orthorhombic CaRu$_{2}$ (space group Cmcm)
functional: DFT (r2SCAN)
nearest neighbours (Ru–Ru): 2.46 Å
nearest neighbours (Ca–Ru): 3.06 Å

Rb3Bi2ScSe6 (space group C2/m)
functional: r2SCAN+rVV10
nearest neighbours (Sc–Se): 2.76 Å
nearest neighbours (Bi–Se): 2.94 Å
nearest neighbours (Rb–Se): 3.36 Å

orthorhombic K$_{2}$RaCl$_{4}$ (space group Cmcm)
functional: r2SCAN+rVV10
nearest neighbours (K–Cl): 3.00 Å
nearest neighbours (Ra–Cl): 3.12 Å

orthorhombic RbAlBr$_{4}$ (space group Pnma)
functional: r2SCAN+rVV10
nearest neighbours (Al–Br): 2.30 Å
nearest neighbours (Rb–Br): 3.48 Å

orthorhombic UAu$_{2}$Al (space group Pnma)
functional: DFT (r2SCAN)
nearest neighbours (Au–Al): 2.62 Å
nearest neighbours (U–Au): 3.06 Å

SrZrTe4 (space group Cmcm)
functional: r2SCAN+rVV10
nearest neighbours (Te–Te): 2.85 Å
nearest neighbours (Zr–Te): 2.86 Å
nearest neighbours (Sr–Te): 3.31 Å

tetragonal Pd$_{2}$CuGa (space group P4/mmm)
functional: DFT (r2SCAN)
nearest neighbours (Pd–Cu): 2.64 Å
nearest neighbours (Pd–Ga): 2.64 Å

triclinic C$_{9}$H$_{20}$O$_{4}$S$_{2}$ (space group P-1)
functional: r2SCAN+rVV10
nearest neighbours (C–H): 1.09 Å
nearest neighbours (O–S): 1.45 Å

ZrPdCuGa (space group F-43m)
functional: DFT (r2SCAN)
nearest neighbours (Pd–Ga): 2.73 Å
nearest neighbours (Zr–Cu): 2.73 Å
nearest neighbours (Zr–Pd): 2.73 Å

Cs2PtF5 (space group P4/mmm)
functional: DFT (r2SCAN)
nearest neighbours (Pt–F): 1.98 Å
nearest neighbours (Cs–F): 3.17 Å

tetragonal Ca$_{2}$Au$_{7}$Zn (space group P-4m2)
functional: DFT (r2SCAN)
nearest neighbours (Au–Au): 2.68 Å
nearest neighbours (Au–Zn): 2.76 Å
nearest neighbours (Ca–Au): 3.08 Å

cubic Mn (manganese) (space group P4$_{1}$32)
functional: DFT (r2SCAN)
nearest neighbours (Mn–Mn): 2.48 Å

CaNiSb2 (space group P4/nmm)
functional: DFT (r2SCAN)
nearest neighbours (Ni–Sb): 2.52 Å
nearest neighbours (Sb–Sb): 3.07 Å
nearest neighbours (Ca–Ni): 3.28 Å

orthorhombic CsCdAuTe$_{2}$ (space group Cmme)
functional: r2SCAN+rVV10
nearest neighbours (Au–Te): 2.58 Å
nearest neighbours (Cd–Te): 2.87 Å
nearest neighbours (Cs–Te): 3.97 Å

SrNiAgGe (space group P4/nmm)
functional: DFT (r2SCAN)
nearest neighbours (Ni–Ge): 2.33 Å
nearest neighbours (Ag–Ag): 2.83 Å
nearest neighbours (Sr–Ge): 3.22 Å

orthorhombic MgNiZn$_{4}$ (space group Pmma)
functional: DFT (r2SCAN)
nearest neighbours (Ni–Zn): 2.45 Å
nearest neighbours (Mg–Ni): 2.67 Å

Cs2KCoCl6 (space group Immm)
functional: r2SCAN+U+rVV10
nearest neighbours (Co–Cl): 2.36 Å
nearest neighbours (K–Cl): 2.93 Å
nearest neighbours (Cs–Cl): 3.73 Å

trigonal TlCeNiF$_{6}$ (space group P-31c)
functional: r2SCAN+U
nearest neighbours (Ni–F): 2.02 Å
nearest neighbours (Ce–F): 2.32 Å
nearest neighbours (Tl–F): 2.79 Å

orthorhombic Sc$_{2}$ZrCo (space group Imm2)
functional: DFT (r2SCAN)
nearest neighbours (Zr–Co): 2.60 Å
nearest neighbours (Sc–Co): 2.65 Å

Sr2Pt2ZnAl (space group Ibam)
functional: DFT (r2SCAN)
nearest neighbours (Pt–Al): 2.52 Å
nearest neighbours (Pt–Zn): 2.62 Å
nearest neighbours (Sr–Pt): 3.26 Å

Sr2Rh3Ge2 (space group Pmma)
functional: DFT (r2SCAN)
nearest neighbours (Rh–Ge): 2.44 Å
nearest neighbours (Sr–Rh): 3.04 Å

Fe2IrPt9 (space group P4/mmm)
functional: DFT (r2SCAN)
nearest neighbours (Fe–Pt): 2.72 Å
nearest neighbours (Pt–Pt): 2.73 Å
nearest neighbours (Ir–Pt): 2.76 Å

hexagonal CsRbSe$_{2}$ (space group P-62m)
functional: r2SCAN+rVV10
nearest neighbours (Se–Se): 2.40 Å
nearest neighbours (Rb–Se): 3.47 Å
nearest neighbours (Cs–Se): 3.58 Å

NaCu4(AsO4)3 (space group C2/c)
functional: r2SCAN+U
nearest neighbours (As–O): 1.68 Å
nearest neighbours (Cu–O): 1.91 Å
nearest neighbours (Na–O): 2.47 Å